{"formula": "ZrAuCu", "sg": "P-6m2", "xc": "LDA", "formation energy [eV/atom]": -0.40}
{"formula": "mercuric fluorosilicate", "sg": "R-3", "xc": "PBEsol", "formation energy [eV/atom]": -2.52}
{"formula": "Al₄As₄InP", "sg": "R3m", "xc": "PET-OMat-S+D3(BJ) (machine-learned potential)", "formation energy [eV/atom]": -0.37}
{"formula": "AsPTaV", "sg": "Imm2", "xc": "RPA@r²SCAN", "formation energy [eV/atom]": -0.76}